{"formula": "amorphous SiO2 with 4.1 Si-CH3 per nm²", "case": "aniline adsorbed, 1.45 nm² cell", "xc": "rev-vdW-DF2//r2SCAN+rVV10", "remark": "not checked against measurements; one patch of a glass that a learned potential made; the slab may have a lower form", "molecular adsorption energy (negative if bound) [eV]": -0.76}